First-principles data

| Compound | Symmetry | Case | Method | Result |
|---|---|---|---|---|
| Au3Cu2 | P-3m1 | +2.4% uniaxial strain along [11-20] | hybrid DFT (HSE06) | N(E) within ~0.2 eV of EF 0.235 states/eV per atom |
| InGeBi | No. 8 | cell parameters taken from InGeSb | DFT (r2SCAN) | elastic Debye temperature θD 185.6 K |